Computed values

HSE06 gives a complex of a W dopant on a Hf site and a La dopant on a Hf site (WHf–LaHf) in monoclinic hafnium oxide (space group P2₁/c) (lowest-energy configuration for each charge state) (remark: the supercell may bias an open shell's anisotropy; not checked against measurements) a strain derivative of the formation energy in charge state 0 under tensile biaxial strain in the (001) plane of -163 meV/% and a ∂E_form/∂ε for [100] uniaxial loading with free lateral relaxation, tensile strain positive, charge 0 of -62 meV/%.